First-principles data

[HSE] hexagonal YInTe2 [No. 194]: computed E_gap = 0.51 eV
[r2SCAN+U] monoclinic BeV2O4 [No. 14]: shear modulus = 108 GPa, modulus of elasticity in tension = 277 GPa
[HSE] hexagonal Mg2InPSe2 [No. 186], carriers: holes: HSE06 hole effective mass along the lightest direction = 0.59 mₑ, mh* in the heaviest direction (HSE06) = 8.89 mₑ, assured valence-band density of states effective mass at the HSE06 level = 2.75 mₑ, valence-band Nv*K* at the HSE06 level = 2.3, assured hole Fermi surface complexity factor (HSE06) = 2.3, min[E_VB1(k) − E_VB2(k)] for the top two valence bands near the VBM (HSE06) = 0.01 eV
[HSE] Sr16AcBi7Sc7PaO48 [P-1]: computed E_gap = 3.19 eV